| compound | space group | case | theory | volumetric strain [%] |
|---|---|---|---|---|
| FeCoSi4 | R-3m | at 5 GPa | DFT-PBEsol | -2.440 |
| Ag$_2$PdPbO$_4$ | #119 | under 1.5 GPa pressure | DFT-PBEsol | -1.619 |
| ScInN$_2$ | #166 | under 8 GPa pressure | DFT-PBE | -4.002 |
| RuCoNiSi6 | P3m1 | at 5 GPa | DFT-PBE | -2.970 |
| AlB2-type HfB2 | P6/mmm | at 4 GPa | DFT-PBEsol | -1.466 |
| Ir$_{11}$Ni | #187 | under 4 GPa pressure | DFT-PBE | -1.166 |
| Li$_4$GaBSb$_2$ | #166 | under 1.5 GPa pressure | DFT-PBE | -3.852 |
| KAlMo$_2$O$_8$ | #164 | under 1.5 GPa pressure | DFT-PBEsol | -4.021 |
| HgZnSe$_2$ | #156 | under 3 GPa pressure | DFT-r2SCAN | -4.753 |
| Ga$_2$Al$_3$P$_5$ | #119 | under 3 GPa pressure | DFT-PBE | -3.406 |
| Ni$_3$CuIn$_2$ | #187 | under 6 GPa pressure | DFT-PBEsol | -3.617 |
| Na$_3$CuI$_4$ | #166 | under 0.5 GPa pressure | DFT-PBE | -2.330 |
| PtAu$_3$Bi$_2$Sn$_2$ | #156 | under 2 GPa pressure | DFT-PBE | -2.345 |
| SnGeSi$_6$ | #111 | under 3 GPa pressure | DFT-PBEsol | -3.392 |
| PbZrO$_2$Se | #123 | under 3 GPa pressure | DFT-PBEsol | -2.700 |
| HfTiO$_4$ | #119 | under 10 GPa pressure | DFT (LDA) | -4.594 |
| CaTi2Pb2 | P4/nmm | at 4 GPa | DFT-PBEsol | -5.773 |
| PtPb$_4$ | #125 | under 6 GPa pressure | DFT-PBEsol | -7.802 |
| Sr$_2$HfTiO$_6$ | #123 | under 9 GPa pressure | DFT-PBEsol | -4.437 |
| BaSnCO | #156 | under 1 GPa pressure | DFT-PBEsol | -1.359 |
| YbGeP$_2$ | #156 | under 1 GPa pressure | DFT-PBEsol | -3.795 |
| HfSSe | #156 | under 0.5 GPa pressure | PBE+D3(BJ) | -1.407 |
| SnGe4Te5 | I4/mmm | at 6 GPa | DFT-PBE | -9.880 |
| BaCaTiNbO$_6$ | #99 | under 15 GPa pressure | DFT-PBE | -7.399 |
| B2NP | P-6m2 | at 1.5 GPa | PBE+D3(BJ) | -4.413 |
| Bi$_2$ScAlO$_6$ | #123 | under 2 GPa pressure | DFT-PBE | -1.183 |
| rhombohedral BiFeO$_3$ | - | under 6 GPa pressure | DFT-PBE | -5.287 |
| ScB$_5$N$_6$ | #155 | under 0.5 GPa pressure | PBE+D3(BJ) | -1.600 |
| NbSe$_2$ | #194 | under 2 GPa pressure | PBE+D3(BJ) | -3.468 |
| LaTaP$_2$Cl$_2$ | #166 | under 2 GPa pressure | DFT-PBE | -3.127 |
| RuNiSi$_4$ | #166 | under 4.5 GPa pressure | DFT-PBEsol | -2.547 |
| Y$_3$Si$_6$N$_{11}$ | #100 | under 4.5 GPa pressure | DFT-PBE | -3.049 |